Simulation summary

Compound	Space group	System	Theory	Remark	Formation enthalpy [eV atom⁻¹]
PdPt2	P-3m1	-	PBEsol	-	-0.02
Ba2HfZrO6	P4/mmm, tetragonal	-	revTPSS	doubtful: it includes the strain energy of another functional's geometry	-3.40
SnPt2MoS8	Cm, monoclinic	-	rVV10	-	-0.46
ZrGeN2	R-3m, rhombohedral	-	LDA	doubtful: it includes the strain energy of another functional's geometry	-0.87
AgMgBO3	P63/mmc, hexagonal	-	PBEsol	-	-1.95
Ni4AgCuSn2	P4/mmm, tetragonal	-	PBE	-	-0.09
NaSnN	P63mc, hexagonal	-	r²SCAN	-	-0.21
InGa4YN6	Cm, monoclinic	-	LDA	doubtful: it includes the strain energy of another functional's geometry	-0.72
TiMo3Te8	P-6m2, hexagonal	-	optB88-vdW	-	-0.32
MgNiClBr3	-	sheet	SevenNet-0 (machine-learned potential)	-	-1.11
MoNiGeSi	P21/m, monoclinic	-	PET-OMat-S (machine-learned potential)	-	-0.23
Nb2Si3C3Sn2	R3m, rhombohedral	-	r²SCAN	-	0.36